Computed values

- Rh(EtCp)(chd) adsorbed on Rh(111), chd: 1,3-cyclohexadiene: rev-vdW-DF2 shortest C–Rh bond length between adsorbate and surface 2.26 Å, d_max(C-C) within the adsorbate 1.54 Å, longest Rh-C bond length in the adsorbate 2.39 Å